{"compound": "tetragonal Ca2OS", "space_group": "I-42d", "method": "B1WC", "theoretical minimum direct band gap [eV]": 4.382}
{"compound": "tetragonal hafnium germanide (Hf3Ge2)", "space_group": "P4/mbm", "method": "r2SCAN", "length of lattice vector a [angstrom]": 7.115, "unit-cell edge length c [angstrom]": 3.704, "volumetric mass density [g/cc]": 12.06, "mean distance to the closest neighbouring atom [angstrom]": 2.702, "shortest Ge–neighbor distance in the first coordination shell [angstrom]": 2.630, "longest Ge–neighbour distance in the first coordination sphere [angstrom]": 2.843, "expt.": "a = 7.06, c = 3.72 Å (U3Si2 type)"}
{"compound": "cubic intermetallic CoIn", "space_group": "Pm-3m", "method": "r²SCAN+SOC", "D(E) averaged from about 0.2 eV below to about 0.2 eV above EF [states/eV per atom]": 0.613, "highest spin magnetic moment among all atomic sites [Bohr magnetons]": 0.925, "magnitude of the largest atomic orbital magnetic moment [Bohr magnetons]": 0.039}
{"compound": "cubic perovskite GeTiO3", "method": "PBEsol", "remark": "without LO-TO splitting", "top zone-centre optical mode [cm-1]": 584}